First-principles data

DFT (PBEsol) predicts that the band of the bend of OH bonded to Si (mixed with the Si-O stretch of OH bonded to Si; motion of the slab's own bonds; the 2nd highest in wavenumber of 3 such; one mode per cell) at the reacting site before the step B-O-H* + HfCl4 → B-O-HfCl3* + HCl (earlier: BCl3 binds at O-H and loses Cl as HCl, then H2O replaces the grafted group's Cl with OH, releasing HCl (twice)) on alpha-cristobalite SiO2 (101) surface carrying 4.9 × 10¹⁴ single silanols/cm² (cell area 1.6 nm²) (remark: not checked against measurements; rough, from few k-points) has an IIR per cell (in-plane, x + y) of 50 km/mol.